Computed values

With MACE-MPA-0 (machine-learned potential), we obtain for Mg4Ag4Bi3Sb [No. 107] a mixing energy relative to MgAgBi and MgAgSb in the P4/nmm structure of 5.190 meV/atom. Calculations on Mg2Ag2BiSb [No. 74] with DFT (LDA) (remark: doubtful: it includes the strain energy of another functional's geometry) yield a mixing energy relative to MgAgBi and MgAgSb in the P4/nmm structure of 5.168 meV/atom.